First-principles data

Crystal & Symmetry & Theory & Remark & Result \\
\hline
Ni4W3 & No. 139 & EAM (force field) & doubtful: it relaxed to a cell whose proportions differ from the given one's by over 8% & Hill shear modulus 81.51 GPa; Young's modulus E in the Hill approximation 213.9 GPa; c11 281.8 GPa; c12 166.5 GPa; c13 155.7 GPa; c33 214.2 GPa \\
PbFeTeO6 & No. 162 & PET-OMat-S (machine-learned potential) & - & Hill shear modulus 15.82 GPa; Young's modulus E in the Hill approximation 43.02 GPa; largest normal-mode wavenumber at the simulation cell's Brillouin-zone center 632.5 cm⁻¹; ΔE vs. P312 order 151.8 meV per atom; Poisson's ratio νH in the Hill approximation 0.360 \\